Simulation summary

r2SCAN+rVV10 predicts that C<sub>12</sub>H<sub>9</sub>Cl<sub>4</sub>NO [P-1] has a theoretical E<sub>g</sub> (direct) of 3.67 eV.
HSE06 gives Cr₂Cs₂Se₆U [No. 12] a theoretical E<sub>g</sub> (direct) of 1.93 eV.
r2SCAN+rVV10 gives C<sub>16</sub>H<sub>17</sub>NO<sub>5</sub>S [P-1] a theoretical E<sub>g</sub> (direct) of 2.26 eV.
HSE06 gives CsDy<sub>2</sub>Cu<sub>3</sub>S<sub>5</sub> [Cmcm] (remark: 4f levels left out) a theoretical E<sub>g</sub> (direct) of 2.43 eV.
HSE06 gives LaPuN2I [P21/m] a theoretical E<sub>g</sub> (direct) of 1.97 eV.
HSE06 predicts that C<sub>18</sub>H<sub>20</sub>O<sub>4</sub> [P-1] has a theoretical E<sub>g</sub> (direct) of 4.90 eV and a theoretical E<sub>g</sub> (with SOC) of 4.82 eV.
HSE06 gives LiTlPb<sub>2</sub>Cl<sub>6</sub> [R3] a theoretical E<sub>g</sub> (direct) of 4.12 eV, a theoretical E<sub>g</sub> (with SOC) of 3.18 eV and a theoretical spin-orbit-corrected direct band-gap energy of 3.25 eV.
HSE06 predicts that SrSnF<sub>6</sub> [R-3] has a theoretical E<sub>g</sub> (direct) of 7.66 eV, a theoretical E<sub>g</sub> (with SOC) of 7.61 eV and a theoretical spin-orbit-corrected direct band-gap energy of 7.64 eV.